Crystal & Symmetry & Case & Functional & Result \\
\hline
Li$_2$TlAsS$_4$ & I$\bar{4}$2m & biaxially strained by +1% in the (100) plane & r2SCAN meta-GGA & conduction-band effective mass 0.92 m₀ \\
Mo$_3$Al$_2$ & P4/mbm & - & r2SCAN+rVV10 & volume per atom 15.1 Å³/atom \\